formula; system; functional; remark; harmonic vibrational frequency [cm-1]
β-Si3N4(0001) (NH2: 6.0 nm⁻², NH: 6.0 nm⁻²); band of the antisymmetric N-H stretch of weakly hydrogen-bonded NH2 bonded to Hf and Si (one mode per cell) at the reacting site before the step N-Hf(NH2)(NEtMe)2* + NH3 → N-Hf(NH2)2(NEtMe)* + HNEtMe (earlier: Hf(NEtMe)4 binds at N-H and loses NEtMe as HNEtMe, then NH3 replaces the grafted group's NEtMe with NH2, releasing HNEtMe), 1.5 nm² cell; DFT-PBEsol; such values missed their lab check in r2SCAN+rVV10; 3445